Computed values

Crystal  Symmetry  System  Theory  Substitution energy [eV]
ordered Sn0.25Si0.75C  P3m1  antimony on the silicon site (site 2 of 3), 1 in every 12 substituted  PET-MAD-S 1.6+D3(BJ) (machine-learned potential)  3.14